Formula & Symmetry & Case & Method & Remark & Result \\
\hline
one Sr atom on free-standing monolayer h-BN with a four-atom hole (one N and its three neighbours) whose 6 rim atoms each carry one H & - & at the transition state for passing through & r²SCAN+rVV10 & - & distance from the sheet's mid-plane 0.02 Å; Bader charge of Sr 0.67 e; Hirshfeld moment of Sr 0.03 μB; net spin moment 0.0 μB; shortest Sr-H distance 2.27 Å; shortest Sr-N distance 2.56 Å \\
W(OH)3Br2 + H2O → W(OH)4Br + HBr (gas-phase protonolysis) & - & - & r²SCAN-D4//ωB97X-D3(BJ) & the same calculation in ωB97M-V missed its lab check on activation energies; strong spin-orbit coupling is left out & transition-state enthalpy at 298 K (relative to the separated reactants, doublet path, step 1 of 2) -28.4 kJ/mol \\
antipolar orthorhombic Pbca ZrO$_2$ with a gallium cation fraction of 6.25% and a compensating oxygen-vacancy concentration of 1.56% of O sites & - & epitaxially strained to the (001) plane of the polar phase at -3% biaxial strain, in its own lowest-energy orientation, single Zr$_{30}$Ga$_2$O$_{63}$ SQS & r²SCAN & not checked against measurements & shortest edge of the pseudocubic cell 4.910 Å; middle edge of the pseudocubic cell 5.122 Å; longest edge of the pseudocubic cell 5.294 Å \\
reaction Ir(CH2CHCHCH2)(Cp)* → Ir(cyclo[CCHCHCHCH])(CH2CHCHCH2)* + H* on Ir(211) precovered with 5.5 H per nm² & - & 1.82 nm² surface supercell & r²SCAN+rVV10//rev-vdW-DF2 & the same calculation in rev-vdW-DF2 missed its lab check on clean surfaces' barriers & activation barrier from the adsorbed reactant 0.53 eV; energy of the transition state relative to the gas-phase reactant -3.32 eV; energy of the transition state less that on the clean surface, both relative to the gas 1.49 eV \\
3C-silicon carbide & - & Ga replacing Si (GaSi), 3C polytype, charge 0, spin 1/2, about C3v symmetry, nucleus: Ga with 4 C at 1.98 to 2.11 Å, part of the defect, 2.11 Å from the atom with the most spin & PBEsol on HSE06 geometries & - & quadrupole coupling eQVzz/h of ⁶⁹Ga 33.6 MHz; net spin on the atom (in its Voronoi cell) 0.027 electrons \\
AlSc & Pm$\bar{3}$m & In replacing Sc (InSc), chemical potentials bounded by the elemental phases or spontaneous vacancy formation, competing compounds not considered & r²SCAN & not checked against measurements & solution energy (Sc-rich, In from bulk In) 1.34 eV; solution energy (Al-rich, In from bulk In) 0.36 eV \\
amorphous In-Zn oxide (In:Zn = 5:1) & - & Zn atom (bonded to 4 O; 3.17 Å from the defect) at interstitial H (charge +1; as a hydroxyl; nearest metals Zn at 2.5 Å, In at 2.6 Å, In at 2.6 Å, In at 3.0 Å and Zn at 3.2 Å) & r²SCAN & such values missed their lab check; a learned potential made the glass & quadrupole coupling C_Q of ⁶⁷Zn -21.7 MHz; field-gradient asymmetry η 0.60 \\
Ga$_2$Se$_2$Te monolayer, α-In$_2$Se$_3$ structure, selenium-gallium-tellurium-gallium-selenium from the bottom & - & geometry optimized from a polar guess, CN 4 metal at the bottom and CN 6 metal at the top & GGA-PBEsol & not checked against measurements; rough, as the gap is nearly or fully closed; the polar form is unstable; another form is lower than the polar one & valence band maximum relative to the vacuum above -5.035 eV; conduction band minimum relative to the vacuum above -5.072 eV \\
the aqueous cleavage of the W-O bond of WO2(OH)-OWO2OH (a cluster model of WO3) by H3PO4 & - & no further explicit waters, etchant at 1 mol/L, a path on which the metal first binds the new group & PBE0-D3(BJ)/SMD//B3LYP-D4 & this method missed its lab check; in ωB97M-V/SMD it lies below a neighboring minimum, so is no barrier from that side; includes the metal's uptake of water; the metal may hold too few waters; forms with a further bridge, which can be much lower, were left out & Gibbs energy of the third transition state relative to the separated reactants (W-O breaks, 25 °C) 3.4 kJ/mol \\
wurtzite gallium(III) nitride & P6$_3$mc & Zn-vacancy pair (ZnGa–VGa), total spin moment of 3 μB in the -1 charge state and 2 μB in the -2 charge state & r²SCAN + one-dimensional multiphonon theory with HSE06 coupling & the spin is unsure; the pair isn't bound at some charges; from an extrapolated curve; other routes probably dominate; such values missed their lab check badly, and real capture can be far faster & direct multiphonon capture cross-section at 300 K (electron capture at charge -1) 3.3e-22 cm²; direct multiphonon capture cross-section at 300 K (hole capture at charge -2) 4.6e-18 cm² \\
aqueous [Cu(C$_5$H$_8$NO$_2$)(H$_2$O)$_3$]⁺ ion & - & square pyramidal, doublet, ligand bound by 1 amine N and 1 carboxyl O; ligand, in any protonation state: L-prolinate & ωB97M-V/SMD//B3LYP-D4 with 12 explicit outer waters & - & total intrinsic atomic orbital charge on the outer waters 0.28 e \\
product complex of the gas-phase ligand exchange TiHCpCl2 + SiH4 → TiH2CpCl + SiH3Cl & - & S = 0 & r²SCAN-D4//ωB97X-D3(BJ) & not checked against measurements & enthalpy at 298 K relative to the separated reactants 43.7 kJ/mol \\
low-density a-InGaZnO$_4$ (ρ = 4.75 g/cm³) & - & In atom (with a share of the trapped electrons; neighbours O at 2.14, 2.22 and 2.27 Å; nearest metal Ga at 3.00 Å; 1.71 Å from the defect) at an O vacancy holding one H (charge -1; as H on metal; the missing O was bonded to 2 In, 1 Ga and 1 Zn; nearest metals In at 1.7 Å, Ga at 2.0 Å, In at 2.4 Å, Zn at 2.7 Å and Zn at 3.4 Å) & LAK on r²SCAN geometries & such values missed their lab check, which had only other elements; a learned potential made the glass; it may ionize in a larger cell; metals trap two of the electrons, and in HSE06 such forms are almost never as stable as charge +1; the sign means little, as η is near 1 & quadrupole coupling C_Q of ¹¹⁵In 310 MHz; field-gradient asymmetry η 1 \\
HfF$_4$(100) with a single extra HfF$_4$ formula unit & - & reaction Hf* + 4 F* + 4 SiBr4(g) → HfBr4(g) + 4 SiFBr3(g) at the added Hf atom (originally bonded to 6 F), surface unit cell of 1.52 nm² & r²SCAN+rVV10 & this method missed its lab check on which materials etch & overall reaction energy per atom removed 0.68 eV \\
decomposition of surface-bound CH$_3$CH$_2$I to surface-bound CH$_3$CHI and H on Mo(110) with 1.8 coadsorbed CH$_2$CHCHCH$_2$ per nm² & - & 1.12 nm² surface supercell & rev-vdW-DF2 & this method missed its lab check on clean surfaces' barriers; the layer has a lower arrangement that the search missed; the clean surface's value is doubtful; only an estimate, as no saddle converged; a reactant or product has no intact minimum; further bonds break past the saddle & energy of the transition state less that on the clean surface, both relative to the gas 0.03 eV \\
In-Ga-Zn oxide (amorphous, 4:1:1 metal atomic ratio) & - & O atom (neighbours Ga at 2.01 Å (which has 6 O), In at 2.14 Å (5 O), In at 2.19 Å (6 O)), quenched structure 5 without defects, reorganized into a lower-energy form, spectrum broadened by 1 eV, energy scale aligned using the measured ZnO peak & r²SCAN with a full core hole & such values missed their lab check; a learned potential made the glass & peak energy of the O K-edge absorption (5th of 5 peaks) 546.2 eV \\
singly H-occupied O vacancy in amorphous In$_2$O$_3$ (150-atom supercells) & - & - & HSE06 (relaxed in HSE06) & a learned potential made the glass; not checked against measurements; the RPA puts such levels lower in energy; leaves out sites that trap nothing; some of its traps are shallow in r2SCAN, and may ionise in a larger cell & standard deviation over sites of the transition level (+1/-1) 0.50 eV; standard deviation over sites of the transition level (+1/-1, after any downhill hop at each charge) 0.40 eV \\
SiH$_3$Cl* → SiH$_2$Cl* + H* on Br-precovered, Si-terminated tetragonal WSi$_2$(112) (6.4 Br/nm²) & - & 1.24 nm² surface supercell & harmonic transition-state theory on RPBE//rev-vdW-DF2 & the surface itself rearranges; the layer has a lower arrangement that the search missed; the layer rearranges into a higher form than its reference, and a lower one may exist; the reactant is unbound in this method, so this means little & log10 of the forward rate constant in s⁻¹ (200 °C) -7.1; log10 of the forward rate constant in s⁻¹ (300 °C) -3.7; log10 of the forward rate constant in s⁻¹ (400 °C) -1.4 \\
Ge(001)-(2×1) with all other surface sites capped by H & - & reaction CH3* + H* → CH4(g) (recombinative desorption) at the two atoms of one dimer (Ge-CH3 and Sn-H), surface cell area 2.56 nm² & r²SCAN+rVV10 & the surface rearranged as it relaxed & zero-point correction to the activation barrier -0.05 eV; zero-point correction to the reaction energy (to the separated products) 0.04 eV \\
monoclinic arsenic selenide & - & Re replacing As (ReAs), on the 4e position, coordinated by 3 Se at 2.43 Å on average, with μ_Re = 0 eV and μ_As = 0 eV relative to the elemental phases & r²SCAN+rVV10 with HSE06 band edges & a lower state may be missing; an unsure finite-size correction; not checked against measurements & formation energy with Fermi level at valence band top (charge +4) 1.70 eV \\
protolytic elimination of HI from Ti(OH)$_2$I$_2$ + H$_2$O to form Ti(OH)$_3$I in the gas phase & - & - & ωB97M-V//ωB97X-D3(BJ) & this method missed its lab check on transition metals' reaction enthalpies & reaction enthalpy at 298 K 0.8 kJ/mol; Gibbs energy of reaction at 100 °C and 1 bar -1.4 kJ/mol; Gibbs energy of reaction at 200 °C and 1 bar -2.6 kJ/mol; Gibbs energy of reaction at 300 °C and 1 bar -4.0 kJ/mol; Gibbs energy of reaction at 400 °C and 1 bar -5.6 kJ/mol \\
β-ZrF4(-111) & - & ligand transfer F* + SiBr4 → Br* + SiFBr3, which hands Br to a top Zr atom (originally bonded to 6 F), 1.80 nm² cell & r²SCAN+rVV10 & - & Bader charge of the reacting Zr atom at the transition state 2.83 e; Bader charge of the reacting F atom at the transition state -0.86 e; Bader charge of the reacting Si atom at the transition state 2.74 e; Bader charge of the reacting Br atom at the transition state -0.54 e \\
elementary step *N$_2$H$_4$ → 2 *NH$_2$ on Rh(111) in the presence of 9.9 preadsorbed CO species per nm² & - & 1.01 nm² surface supercell & harmonic transition-state theory on rev-vdW-DF2 & this method missed its lab check on clean surfaces' barriers; any barrier to entering the layer is left out & log10 of the reaction probability per collision from the gas (300 °C, if the layer doesn't block it) 0.0 \\
hexagonal La2O3 & P-3m1 & Hf on La's site next to a vacancy of O, charge -2, spin 3/2, on the O site with 4 La at a mean 2.39 Å, about C3v symmetry, nucleus: La with 6 O at 2.39 to 2.97 Å, with the most spin, mean of 3 alike & r²SCAN on HSE06 geometries & the ground state is unsure & net spin on the atom (in its Voronoi cell) 0.471 electrons \\